First-principles data

- Ge2La4Te in No. 122: r²SCAN Fermi-level density of states g(E_F) in the presence of SOC 0.83 per eV per atom
- BaPtP in P-6m2: r²SCAN Fermi-level density of states g(E_F) in the presence of SOC 0.52 per eV per atom
- La2P3Pt6 in No. 141: r²SCAN Fermi-level density of states g(E_F) in the presence of SOC 0.48 per eV per atom, E_coh (SOC) 5.51 eV/atom
- Ge2Mn2U in No. 139: r²SCAN Fermi-level density of states g(E_F) in the presence of SOC 0.64 per eV per atom